First-principles data

Formula & Case & Functional & Remark & Adsorption energy before reaction (negative if bound) [eV] & Reaction energy (from the separated reactants to the separated products) [eV] & Reaction energy (from the separated reactants to the separated products, at the best site found) [eV] & Reaction energy (from the separated reactants to the adsorbed products, before desorption) [eV] \\
\hline
α-cristobalite SiO2(101) with a single-silanol surface concentration of 4.9 × 10¹⁴ cm⁻² & reaction O-H* + InMe2(dmp) → O-InMe(dmp)* + CH4 (first ligand exchange; dmp = 3-dimethylaminopropyl), slab area 1.63 nm² per cell & RPBE//r2SCAN+rVV10 & not checked against measurements & 0.21 & -1.11 & -1.02 & -0.50 \\